Simulation summary

Crystal  Symmetry  System  Method  RMS displacement of F along one axis at 298 K (r2SCAN) [Å]
KHg2F5  P21/c  element: F  r²SCAN, harmonic  0.134